Calculated properties

Task: estimate the DFT-PBEsol result for CdHg3Te4 in I-42m (+4.5% shear strain between [001] and [110]).
Answer: lowest Γ-point phonon frequency excluding acoustic modes (imaginary reported as negative) 20.61 cm-1

Q: What does AK13 give for K₃GeSe₃ in C2/m, monoclinic (ε_biax = -2.4% in the (010) plane)?
A: The calculated lowest direct band-gap energy E_dir is 2.798 eV.

Task: estimate the WC result for Zn₃Pt₂La in P6/mmm, hexagonal.
Answer: density of states within about 0.2 eV of the Fermi energy 0.453 states/eV per atom

Q: What does HSE06+D3 give for N₃Cl in Cmc2₁, orthorhombic (pressure: 8 GPa)?
A: The d_max from Cl to its first coordination shell is 1.707 Å and the dilatation ΔV/V is -30.34 %.

Q: What does DFT-r2SCAN give for Mn₃Si in Pm3̄m, cubic?
A: The calculated density is 6.686 g/cm^3, the avg. NN distance rNN is 2.568 Å, the length of lattice vector a is 3.632 Å and the average distance from the Si site to its 12 nearest neighbors is 2.568 Å.
In the lab, Mn3Si (cubic, Fm-3m) shows a density of 6.6 g/cm³.

Q: What does PET-MAD-S 1.6 (machine-learned potential) give for InTi₇ in Fm3̄m, cubic?
A: The heat of formation is -0.06 eV per atom.

Task: estimate the DFT-r2SCAN result for Pt₂Mo in Immm, orthorhombic (under uniaxial strain of -3% in the [010] direction, other dimensions fixed).
Answer: avg. NN distance rNN 2.714 Å, shortest Mo–X distance (X in the first shell) 2.724 Å and d_max from Mo to its first coordination shell 2.798 Å

Task: estimate the rSCAN result for KBr₂Cl in R3̄m, rhombohedral.
Answer: volume per atom 45.3 Å³/atom

Q: What does PBEsol+U give for HfBa₂OS₃ in Immm, orthorhombic?
A: The lowest Γ-point phonon frequency excluding acoustic modes (imaginary reported as negative) is -45.67 cm-1, the direction-averaged optical dielectric constant is 6.196 and the n∞ (orientational average) is 2.489.

Task: estimate the HISS result for Sb₄Se₄TeS in P2/m, monoclinic ((001) biaxial strain, ε∥ = -1.5%, ε⊥ = 0).
Answer: calculated bandgap energy 0.45 eV

Q: What does MN15-L give for Li₂RbP in R3̄m, rhombohedral?
A: The calculated bandgap energy is 0.66 eV.

Task: estimate the optB88-vdW result for Sc₃Cu₃SeS₅ in P31m, trigonal.
Answer: calculated bandgap energy 0.34 eV